Simulation summary

We ran PBEsol on the neutral Cl self-interstitial in SrBiO2Cl (P21/m) (30-atom cell) (remark: doubtful: the moment doesn't fit the electron count, so bands are partly filled on this k-mesh) and found that its net μ_spin per cell is 0.769 Bohr magnetons and its largest single-site spin moment (m_max) is 0.068 Bohr magnetons.
We ran r2SCAN+SOC on an As-for-Ge substitution (next to 5 Ge, 2 Mo and 3 W) in WMo4Ge10 (Fmmm) (1 in 30) and found that its density of states N(E) averaged over approximately E_F ± 0.4 eV is 0.218 states/eV per atom.
When the (11-20) surface of InB2P2As (P3m1) (7.0 Å film) is calculated with PET-OMAD-S (machine-learned potential), the specific surface energy is 0.61 J/m^2.
When the (10-10) surface of Mn3Ga (P63/mmc) (13.2 Å film) is calculated with HSE12s (remark: not the ground state; doubtful: the cells may be in different spin or electronic states, so their differences needn't come from the stated change), the total magnetic moment per atom is 2.84 μB/atom.
When CaY8 (I4/mmm) is calculated with PBEsol (remark: without LO-TO splitting), the ω_max(Γ) is 159 cm^-1.
We ran PET-OMat-S (machine-learned potential) on TaCu2Al (P4/mmm) and found that its E_form is -0.12 eV atom⁻¹.
We ran HSE06 on ScInGaAl2N5 (C2221) and found that its mixing enthalpy with respect to I-4m2 In2GaAl2N5 and I-4m2 Sc2GaAl2N5 is -9.536 meV/atom.
When the (100) surface of Ta2NbW5 (I4/mmm) (4.5 Å film) is calculated with PET-MAD-S 1.6 (machine-learned potential), the specific surface energy is 3.15 J/m^2.
We ran PBEsol on InGa3N2Sb2 (Cm) and found that its volume per atom is 19.5 Å^3/atom.
We ran r²SCAN on the (001) surface of NbFeGe (Pnma) (10.5 Å film) and found that its total magnetic moment per atom is 0.89 μB/atom.
When a neutral vacancy on the Pt sublattice (site 1 of 3) in Sr2Pt4Ga3Sn (P-4m2) (30-atom cell) is calculated with r²SCAN, the density of states N(E) averaged over approximately E_F ± 0.4 eV is 0.417 states/eV per atom.
We ran LDA on the (010) surface of Cu2CdGeS3Se (Cm) (11.7 Å film) and found that its ionization potential (IP) is 5.58 eV.
We ran r²SCAN on the (010) surface of LiVTiSe4 (Cm) (6.9 Å film) and found that its CBM depth below vacuum is 5.03 eV.
We ran rev-vdW-DF2 on a 2D form of Ga2SeS (R3m) (3 layers) (remark: doubtful) and found that its CBM depth below vacuum is 4.78 eV.
We ran Stillinger-Weber (force field) on the (010) surface of CdHg4ZnS6 (Cm) (6.1 Å film) and found that its specific surface energy is 0.67 J/m^2.
We ran HSE06 on the (101) surface of MgB2S4 (I4/m) (12.3 Å film) and found that its specific surface energy is 0.27 J/m^2.
When a neutral Cr vacancy in Tl2Cr2PbO8 (R-3m) (26-atom cell) is calculated with DD-RSH-CAM, the calculated max. energy gap near E_F is 3.380 eV and the calculated E_gap (HOMO-LUMO) is 3.380 eV.
When La2Ru3RhSi2P2 (C2) is calculated with PBEsol+DMFT, the maximum long-time d-shell magnetic moment in the paramagnetic phase is 0.038 Bohr magnetons, the maximum instantaneous local moment of a d shell is 1.447 Bohr magnetons and the ratio of the quasiparticle effective mass to the band mass is 1.061.
When a (111) film of YbPb3 (about 8 Å thick, with In for the outermost Pb) is calculated with PBEsol, the mean nearest-neighbour (NN) spacing is 3.316 Å, the out-of-plane distance between the outermost atoms is 5.497 Å and the nearest-neighbor distance between a substituted site and the rest of the film is 3.364 Å.
When the (001) surface of Au4Ag3In2 (C2/m) (8.4 Å film) is calculated with r2SCAN+SOC, the work function φ is 4.34 eV.
When HfZrCo2Ni2In2 (P-4m2) is calculated with HSE06, the total magnetic moment per atom is 0.50 μB/atom.
We ran PET-MAD-S 1.6 (machine-learned potential) on Cd5S3Te2 (R3m) and found that its compression modulus is 49 GPa.
When the neutral vanadium self-interstitial in Ag3VS3Se (R3m) (32-atom cell) is calculated with HSE06, the calculated E_gap (HOMO-LUMO) is 0.938 eV, the net μ_spin per cell is 5 Bohr magnetons and the largest single-site spin moment (m_max) is 2.458 Bohr magnetons.
When DyAgSi (P-62m) is calculated with PBEsol, the spin polarization near the Fermi level is -89.15 % and the largest single-site spin moment (m_max) is 4.750 Bohr magnetons.